| Formula | Symmetry | System | Method | Remark | Result |
|---|---|---|---|---|---|
| clean (111) surface of platinum | - | O atom (in C12H9Co2O6; bonded to C; O-C 1.17 Å; one of 4 alike) of reacted dicobalt hexacarbonyl tert-butylacetylene (split into C12H9Co2O6 (on Pt) and H (on Pt)), coverage = 0.94/nm2 | r2SCAN ΔSCF on r2SCAN+rVV10 geometries | not checked against measurements; other products may be lower | ΔE_B(O 1s) + Φ(adsorbate-free surface), relative to gaseous Co2(CO)6(HC≡CtBu), O bonded to C -2.72 eV; initial-state part of the O 1s shift (relative to O bonded to C in gaseous CCTBA, after adding the adsorbate-free surface's work function) -0.19 eV; final-state (screening) part of the O 1s shift (relative to O bonded to C in gaseous CCTBA, after adding the adsorbate-free surface's work function) -2.53 eV |
| SiO2 on diamond(111) | - | Si atom (bonded to 4 O at 1.60 to 1.63 Å; 4.6 Å into the amorphous SiO2 from the interface) in a stack | PBEsol ΔSCF on HSE06 geometries | atoms' shifts narrowly missed their lab check; one small model of the interface; the frozen core made Si's shifts 12% too large in test molecules | Si 2p core-level shift with respect to the mean binding energy in the a-SiO₂ interior 0.14 eV; initial-state component of the silicon 2p chemical shift from the mean peak position inside the amorphous SiO₂ 0.14 eV; electronic relaxation contribution to the Si 2p BE shift from the average over interior silicon atoms of the amorphous SiO₂ 0.00 eV |
| amorphous In-Ga-Zn-O (In:Ga:Zn = 2:3:1) | - | O atom (neighbours Ga at 1.76 Å (which has 3 O), In at 2.06 Å (6 O), Zn at 2.17 Å (5 O); 3.11 Å from the defect) at an O vacancy (charge +2; the missing O was bonded to 2 In and 2 Ga; nearest metals Ga at 2.4 Å, In at 2.5 Å, Ga at 2.6 Å, In at 2.9 Å and In at 3.6 Å), broadened by 1 eV, energy scale aligned to the experimental peak of ZnO | LAK with a full core hole on r2SCAN geometries | such values missed their lab check; a learned potential made the glass | photon energy at which the O K-edge absorption cross section first reaches 0.25 Mb 530.18 eV; center of gravity of the O K-edge absorption from 528 to 548 eV 538.56 eV; E_peak (O K-edge XAS, peak 1 of 5) 530.6 eV; O K-edge absorption peak energy (2nd of 5 peaks) 534.2 eV; hν at O K-edge XAS peak 3 of 5 535.8 eV; photon energy of the 4th of 5 absorption maxima at the oxygen K edge 537.7 eV |
| Ti replacing Al at the coincidence heterointerface of Al₃Sc(111) and the Ta-terminated (0001) face of WC-prototype TaN | - | one impurity atom per 0.87 nm², near-coincidence match of 1:4 surface cells, in-plane rotation 0°, misfit accommodated by straining TaN -1.6% and -1.6% | r²SCAN | this method missed its lab check; an idealized interface, with no sites tried inside the TaN; the host has moments that may be an artifact; the conductor would break within itself first | Δ(2γ_int) per solute atom in the Rice-Wang model, solute on the Al₃Sc fracture surface (negative = embrittling) -0.07 eV; shift in the work of separation per unit interface area due to segregation, for cleavage leaving the solute on Al₃Sc -0.01 J/m2 |
| NiSi | Pnma, #62 | Cᵢ center, other low-energy configuration (not the ground-state site), C next to 4 Si and 2 Ni, Ni host atoms pushed off lattice sites, d = 0.78 Å to nearest ideal Ni site | r²SCAN | not checked against measurements | energy relative to the most stable r2SCAN site (C with 3 Si and 3 Ni neighbors) excluding zero-point energy 0.12 eV |
| Ta | Im3̄m, #229 | randomly distributed substitutional Pd on Ta sites, defect-to-lattice-site ratio 3.0:100 | r2SCAN on PBEsol geometries | - | estimated relative weight of Ta states in the Fermi-level PDOS 99 %; estimated relative weight of Pd states in the Fermi-level PDOS 1 % |
| α-quartz GeO2 | P3121 | Al on Ge's site next to a vacancy of O, charge 0, spin 1/2, about C1 symmetry, nucleus: O with 2 Ge at 1.74 to 1.78 Å, 1.78 Å from the atom with the most spin | r2SCAN on HSE06 geometries | - | ∫(ρ↑ − ρ↓) dV over the atom's Voronoi cell 0.127 electrons |
| gas-phase reaction [ZnHMe]2 → 2 ZnHMe | - | - | a collision-limit estimate on r2SCAN-D4//PBE0-D3(BJ) | not checked against measurements | log10 of the upper limit to the high-pressure-limit rate constant (s⁻¹) at 200 °C 11.1; log10 of the upper limit to the high-pressure-limit rate constant (s⁻¹) at 300 °C 12.1; log10 of the upper limit to the high-pressure-limit rate constant (s⁻¹) at 400 °C 12.7 |